Computed values

Within optB88-vdW//rev-vdW-DF2, Ru(Me-amd)2(CO)2 adsorbed on Ru(10-11) (Me-amd: N,N'-dimethylacetamidinate) (remark: the same calculation in rev-vdW-DF2 missed its lab check; some starts fell apart, so it may be short-lived) is found to have an adsorption energy ΔE_ads (exothermic negative) of -5.21 eV and a formation energy relative to Ru(s), CH4(g), NH3(g), H2O(g) and H2(g) of 7.47 eV. Within B2GP-PLYP-D3(BJ)//ωB97X-D3(BJ), the gas-phase dissociative ionization e⁻ + Zn(OSiMe3) → Zn⁺ + OSiMe3 + 2 e⁻ (remark: not checked against measurements) is found to have a 0 K thermochemical limit for the reaction of 11.40 eV. Within ωB97M-V/SMD//B3LYP-D4, hydrolytic Ge–Cl scission in Ge(OH)3-Cl by H3O⁺ under acidic aqueous conditions (plus 3 explicit H2O, etchant conc. 1 M, proceeding associatively) (remark: this method missed its lab check; in ωB97M-V/SMD it lies below a neighboring minimum, so is no barrier from that side; probably too high, as the hydronium must stay beside the bond) is found to have a Gibbs free energy of TS2 (2 H transfers) relative to the separated reactants at 25 °C of 69.3 kJ mol⁻¹. the gas-phase dissociative electron attachment e⁻ + ZnMe(tBu) → Zn(tBu)⁻ + CH3 was studied in B2GP-PLYP-D3(BJ)//ωB97X-D3(BJ) (remark: not checked against measurements), where its 0 K thermochemical limit for the reaction equals 2.04 eV. Within harmonic transition-state theory on r2SCAN+rVV10//rev-vdW-DF2, the reaction Al(N(CH3)2)2* + RuCl4* → Al(N(CH3)2)2Cl* + RuCl3* on Al-terminated RuAl(100) (remark: the same calculation in rev-vdW-DF2 missed its lab check on barriers; close to its periodic image, so may depend on the cell's size) is found to have a log10 k_fwd (s⁻¹ per site, unit coverages) at 200 °C of 11.0, a log10 k_fwd (s⁻¹ per site, unit coverages) at 300 °C of 11.3 and a log10 k_fwd (s⁻¹ per site, unit coverages) at 400 °C of 11.5. Within r2SCAN on r2SCAN+rVV10 geometries, the reaction Si-CH3 + CH3OH → Si-OCH3 + CH4 of one molecule with one Si-CH3 bond in low-k organosilicate glass (SiCOH) with a 2:3 CH3:Si ratio (Si27C18O45H54 supercell) (mean from a sample of 3 typical bonds) (remark: the same calculation in r2SCAN+rVV10 missed its lab check on reaction energies; the glass is a bond-switching model) is found to have a final-state energy relative to the free reactant molecule and pristine glass (by-product in the gas phase, negative if exoergic) of -1.20 eV. Within r2SCAN+rVV10, HfO2, polar orthorhombic phase (Pca21) ((011) film, equibiaxial strain -3%, lowest known unconstrained path from this search for polarization switching in 32 f.u.) (remark: not checked against measurements; the path passes a structure below both polar states) is found to have a polarization reversal barrier of 16.4 meV per formula unit. vacancy-compensated ZrO2:Sr (space group Pca21, 6.25 at.% Sr on a cation basis, 3.12% of O sites empty, dopants filling neighboring cation planes ⊥ c in turn) (σ = 0, Zr30Sr2O62 simulation cell, monodomain, direction 1 = longest axis, direction 3 = +P defined from the fluorite structure) was studied in r2SCAN+rVV10 (remark: not checked against measurements), where its piezoelectric coefficient d31 equals 1.7 pm/V, its piezoelectric coefficient d32 equals -8.4 pm/V, its piezoelectric coefficient d15 equals -0.9 pm/V and its piezoelectric coefficient d24 equals 8.7 pm/V. Within r2SCAN meta-GGA, a Zn atom (neighbours O at 1.91, 1.94 and 1.95 Å; H at 1.70 Å; nearest metal In at 2.87 Å; 1.7 Å from the defect) at an O vacancy holding one H (charge -1; as H on metal; the missing O was bonded to 2 In and 2 Zn; nearest metals Zn at 1.9 Å, Zn at 2.0 Å, In at 2.2 Å, In at 2.4 Å and Zn at 3.3 Å) in amorphous oxide of In and Zn in the atomic ratio 1:2 (remark: such values missed their lab check; a learned potential made the glass; it may ionize in a larger cell; metals trap two of the electrons, and in HSE06 such forms are almost never as stable as charge +1) is found to have a C_Q (e²qQ/h) of ⁶⁷Zn of -16.2 MHz and an electric field gradient asymmetry parameter of 0.64. Within r2SCAN meta-GGA, S at a substitutional site neighboring C at a substitutional site in diamond cubic Si (Fd-3m) (charge +1, C3v symmetry, local vibrational mode: the only one, 2-fold degenerate) is found to have a harmonic vibrational frequency shift on substituting ¹³C for the defect's ¹²C of -22.7 cm⁻¹. a regular Al-O bond near the interface of amorphous ZrO2 on amorphous Al2O3 (1.0 Å into the amorphous Al2O3 from interface 1, total charge 0, reaction: among the atoms of Al-O + HF, a step that breaks Zr-F, Zr-F, O-Al, O-H and Al-O and forms O-H, Al-F and Al-F) was studied in RPBE (remark: one path at one site in one model; an end point may not be fully relaxed; not checked against measurements), where its E_FS − E_IS equals -0.05 eV. Within PBE0-D3(BJ)//ωB97X-D3(BJ), bond scission in a free C2F5Cl molecule to form CF2Cl and CF3 (parent molecule: chloropentafluoroethane) (remark: not checked against measurements) is found to have a bond cleavage energy at 0 K of 3.70 eV. Within r2SCAN molecular dynamics, a recoiling N atom in AlN (P63mc) (wurtzite-type, 192-atom supercell at 0 K, one trajectory, recoil atom 4-fold coordinated by Al, launched with 29.7 eV along [-0.79 -0.21 1 -0.34], 40° from head-on with a bonding partner, Al atom 1.5 Å along the launch line and 1.2 Å off it) is found to have a distance of the primary knock-on atom (PKA) from its initial position at 294.86 fs of 2.83 Å. Within rev-vdW-DF2, cyclo[C(CHC)CHCHCHCH](ads) → CHCHCHCHCCHC(ads) on Ir(111) (remark: not checked against measurements) is found to have a Δ_rE for separately adsorbed species of 0.03 eV. the elementary step *C6H6 → *cyclo[CCHCHCHCHCH] + *H on the Rh(211) facet was studied in rev-vdW-DF2 (remark: not checked against measurements), where its Δ_rE for separately adsorbed species equals 0.23 eV. F⁺ fragment ion production via e⁻ + ClF5 → ClF4 + F⁺ + 2e⁻ in the gas phase was studied in CCSD(T)//ωB97X-D3(BJ) (remark: not checked against measurements), where its 0 K thermochemical limit for the reaction equals 19.08 eV. the reaction cyclo[CH(O)CHCHCHCH]* → (Cp)* + O* on Ni(111) was studied in RPBE//rev-vdW-DF2 (remark: not checked against measurements), where its Δ_rE for separately adsorbed species equals -1.07 eV. The reaction [C4H9O3P]H* + MoCl5 → [C4H9O3P]MoCl4* + HCl at a full inhibitor layer of butylphosphonic acid (bound by BuPO3H2 + OH* → PC4H10O3* + H2O; 1.4 per nm²) on amorphous WO3 with 4.1 OH/nm² (model of the native oxide on W) (in-plane cell area 1.46 nm², pressure of the gas 10 Pa) was studied in transition-state theory on r2SCAN+rVV10 (remark: not checked against measurements; a chelated product may be lower; no saddle was found; one patch of a glass that a learned potential made; the products lie above the transition state; with estimated vibrations), where its log10 of the site-normalised net rate (s⁻¹) at 250 °C, parallel reactions not considered equals -1.4, its log10 of the site-normalised net rate (s⁻¹) at 400 °C, parallel reactions not considered equals -0.6 and its log10 of the site-normalised net rate (s⁻¹) at 550 °C, parallel reactions not considered equals -0.1. an N vacancy near the interface of Si3N4 deposited on the polar faces of Al0.25Ga0.75N (1.4 Å into amorphous Si3N4 from interface 2 (N face, (000-1), of Al0.25Ga0.75N), site bonded to 3 Si) was studied in HISS (remark: one site in one model; not converged with the cell's size; the same calculation in HSE06 missed its lab check), where its ε(+1/-1) − E_VBM, Al0.25Ga0.75N equals 3.36 eV. a metal-ferroelectric-metal stack of (001)-oriented P4mm PbTiO3 and V(001) electrodes at zero bias (17 cation planes thick, ending in PbO, bcc V strained to fit the film, abrupt single-domain model, at the interface that the polarization points toward) was studied in r2SCAN+rVV10 (remark: not checked against measurements; the electrode is strained by up to 7.9%), where its distance between the film's outermost cation plane and the first electrode plane equals 2.27 Å, its buckling of the first electrode layer equals 0.78 Å, its electrode Bader charge (half nearest the interface) equals 2.80 e/nm², its average net Bader charge of the outermost O in the film equals -1.25 e and its largest outward offset of the film's O from its terminal cation layer equals -0.10 Å. An Al atom (bonded to 4 O at 1.76 to 1.81 Å; 3.1 Å from the defect's centre; 1.2 Å into the amorphous Al2O3 from the interface) at an O vacancy (charge 0; 2.0 Å into the amorphous Al2O3 from the interface) in a stack of Al2O3 on InGaZnO4 (both amorphous) was studied in HSE06 ΔSCF (remark: atoms' shifts narrowly missed their lab check; one small model of the interface; includes a wider rearrangement of the stack; the frozen core made Al's shifts 12% off in test molecules; not converged with the cell's size), where its Al 2p core-level shift relative to the same atom in the defect-free structure equals 0.51 eV. A free-standing 1.18 nm diameter [111] nanowire of PtAl (P213) (64 atoms per unit cell, composition Al32Pt32) was studied in r2SCAN meta-GGA (remark: not checked against measurements), where its excess energy with respect to bulk at 0 K equals 0.639 eV per atom and its effective surface energy γ_eff at 0 K (excess energy per nominal area) equals 2.09 J/m^2. Within r2SCAN meta-GGA, a Zn atom (bonded to 4 O; 3.28 Å from the defect) at an O vacancy (charge 0; the missing O was bonded to 2 In and 1 Ga; nearest metals In at 1.5 Å, In at 2.0 Å, Ga at 2.9 Å, Ga at 3.2 Å and In at 3.2 Å) in a-InGaZnO4 (low density, 5.53 g/cc) (remark: such values missed their lab check; a learned potential made the glass; the sign means little, as η is near 1) is found to have a C_Q (e²qQ/h) of ⁶⁷Zn of -45.8 MHz and an electric field gradient asymmetry parameter of 1. Within TASK on r2SCAN+rVV10 geometries, a shorted capacitor of tetragonal (P4mm) PbTiO3 (001) between Al(001) electrodes (17 cation planes thick, ending in TiO2, fcc Al strained to fit the film, abrupt single-domain model) (remark: the same calculation in r2SCAN+rVV10 missed its lab check; sensitive to the k-mesh; carriers spilled into the film in r2SCAN+rVV10, so barriers and fields reflect a pinned band edge, not the interface; includes any change in the interface's bonding) is found to have an electron barrier change ΔΦ_n upon polarization switching (away from the electrode minus toward it) of 0.14 eV. Within ωB97M-V/SMD//B3LYP-D4 with no outer waters, the [Sn(C6H5N3)(H2O)3]2+ cation in aqueous media (distorted seesaw, singlet, ligand bound by 1 ring N, protonated at ring N; ligand, in any protonation state: benzotriazole) is found to have a HOMO level of -9.489 eV, a LUMO eigenvalue (state may have diffuse character) of -0.045 eV, a Gibbs energy of solvation in a continuum solvent of -810.8 kJ mol⁻¹ and a μ about the COM of 9.23 D. gaseous IrClBr2⁺ (quartet, cation of: dibromochloroiridium) was studied in B2GP-PLYP-D3(BJ)//ωB97X-D3(BJ) (remark: a ground state's spin is unsure), where its doublet-state electronic energy with respect to the quartet state equals -0.04 eV. An In atom (bonded to 6 O; 2.68 Å from the defect) at an O vacancy holding two H (charge 0; as two H on metals; the missing O was bonded to 2 Ga and 1 Zn; nearest metals Ga at 1.7 Å, Zn at 2.0 Å, Ga at 2.0 Å, Ga at 3.1 Å and In at 3.4 Å) in amorphous multicomponent oxide with In, Ga and Zn cations in a mole ratio of 1:3:2 was studied in HSE06 on r2SCAN geometries (remark: such values missed their lab check, which had only other elements; a learned potential made the glass), where its ¹¹⁵In quadrupole coupling C_Q (eQV_zz/h) equals 335 MHz. LaNiIn4 (Cmcm) (relaxed using the r2SCAN functional, a the shortest axis and b the longest) was studied in r2SCAN+SOC, where its average Fermi velocity equals 6.65 ×10⁵ m/s. Within HISS, O-vacancy defect in an a-In-Ga-O film composition of In:Ga = 3:1 (atomic) (sample #8 (180 atoms), Fermi level at the CBM, relative to ½O2) (remark: a learned potential made the glass; not checked against measurements) is found to have an E_form (q = 0, most stable site) of 2.70 eV. Within LAK + Boltzmann transport with a constant mean free path, NbNiB2 (Pnma) (after r2SCAN structural relaxation, unit cell with b < a < c) (remark: not checked against measurements) is found to have an orbital MR (B ⊥ I, Bλ = 100 T nm, three-axis average) of 1.9 %, an orbital MR (B ⊥ I, Bλ = 1000 T nm, three-axis average) of 42 %, a longitudinal orbital MR ratio [ρ(B) − ρ(0)]/ρ(0) at Bℓ = 100 T nm, three-axis mean of 0.72 % and a longitudinal orbital MR ratio [ρ(B) − ρ(0)]/ρ(0) at Bℓ = 1000 T nm, three-axis mean of 15 %. SiO2 (P3121) (α-quartz type, equibiaxial tensile strain in the (0001) plane, relaxed along the plane normal) was studied in HSE06 on r2SCAN geometries (remark: past the first instability in r2SCAN; on a coarse k-mesh that may miss the band edges), where its bandgap at the r2SCAN peak stress equals 0.81 eV. Sc on Si's site in β-Si3N4 (P63/m) (in its lowest form at each charge) was studied in r2SCAN meta-GGA (remark: not checked against measurements), where its defect relaxation volume in charge state -1 at E_F = E_VBM equals 12.1 Å^3, its relaxation volume ΔV_rel of the -1 charge state, Fermi energy at the conduction band edge equals 9.8 Å^3, its dE_f/dε_∥ ((001) biaxial strain, tension positive, charge state -1, E_F = E_VBM) equals -244 meV/%, its minimum ∂E_form/∂ε over orientations, uniaxial tension along [100] with lateral relaxation, charge state -1, Fermi level at E_v equals -123 meV/% and its strain coefficient of the formation energy (tension positive) for uniaxial loading along [100] with free lateral relaxation, most positive over orientations, charge -1, Fermi level at E_V equals -33 meV/%.